Within r2SCAN, Tm$_{3}$Ni$_{7}$B$_{2}$ (space group P6$_{3}$/mmc) is found to have an imaginary dielectric function ε$_{2}$ (interband only) at 3 eV of 12 and an imaginary dielectric function ε$_{2}$ (interband only) at 5 eV of 7.0.
ScHf$_{2}$Ir$_{4}$Zn (space group R-3m) was studied in r2SCAN, where its imaginary dielectric function ε$_{2}$ (interband only) at 0.5 eV equals 49, its imaginary dielectric function ε$_{2}$ (interband only) at 0.75 eV equals 33, its imaginary dielectric function ε$_{2}$ (interband only) at 1 eV equals 32, its imaginary dielectric function ε$_{2}$ (interband only) at 1.25 eV equals 33, its imaginary dielectric function ε$_{2}$ (interband only) at 1.5 eV equals 24 and its imaginary dielectric function ε$_{2}$ (interband only) at 2 eV equals 13.
Ca$_{4}$YPt$_{5}$ (space group P4/mmm) was studied in r2SCAN, where its imaginary dielectric function ε$_{2}$ (interband only) at 0.5 eV equals 22, its imaginary dielectric function ε$_{2}$ (interband only) at 0.75 eV equals 37, its imaginary dielectric function ε$_{2}$ (interband only) at 1 eV equals 52, its imaginary dielectric function ε$_{2}$ (interband only) at 1.25 eV equals 43, its imaginary dielectric function ε$_{2}$ (interband only) at 1.5 eV equals 35 and its imaginary dielectric function ε$_{2}$ (interband only) at 2 eV equals 12.
NbV$_{2}$B (space group Cmcm) was studied in r2SCAN, where its imaginary dielectric function ε$_{2}$ (interband only) at 0.5 eV equals 84, its imaginary dielectric function ε$_{2}$ (interband only) at 0.75 eV equals 55, its imaginary dielectric function ε$_{2}$ (interband only) at 1 eV equals 40, its imaginary dielectric function ε$_{2}$ (interband only) at 1.25 eV equals 32, its imaginary dielectric function ε$_{2}$ (interband only) at 1.5 eV equals 30 and its imaginary dielectric function ε$_{2}$ (interband only) at 2 eV equals 25.